DFT results

dissociation of Ti(CH3CH(CH2)CH3)I3* into Ti(CH3C(CH2)CH3)I3* and H* on Al-terminated Al3Ti(110); rev-vdW-DF2 (remark: this method puts whole depositions too far uphill); energy of reaction with all species adsorbed separately 0.45 eV